Computed values

AuGe2S2 (space group C2/m), electrons / r²SCAN + SOC (remark: The undoped crystal's own electrons and holes change the coefficient by 10 μV/K or more up to 10²¹ per cm³ at 300 K, up to 10²¹ at 600 K and up to 10²¹ at 900 K, and the second set's often at heavier doping and lower temperature too. Those values, of which some even have their sign reversed, hang on the overlap, and on giving electrons and holes the same relaxation time. r2SCAN can close a real gap. HSE06 gives these bands no gap) / S (600 K, doping 1e+18 cm⁻³): 26 μV/K / S (600 K, doping 1e+19 cm⁻³): 26 μV/K / S (600 K, doping 1e+20 cm⁻³): 26 μV/K / S (600 K, doping 1e+21 cm⁻³): 16 μV/K
Na2Se2 (space group P63/mmc), electrons / r²SCAN + SOC (remark: The undoped crystal's own electrons and holes change the coefficient by 10 μV/K or more up to 10¹⁸ per cm³ at 900 K, and the second set's often at heavier doping and lower temperature too. Those values hang on the gap, and on giving electrons and holes the same relaxation time. r2SCAN usually makes a gap too narrow. HSE06 gives these bands a gap of 1.27 eV) / S (600 K, doping 1e+18 cm⁻³): -458 μV/K / S (600 K, doping 1e+19 cm⁻³): -266 μV/K / S (600 K, doping 1e+20 cm⁻³): -116 μV/K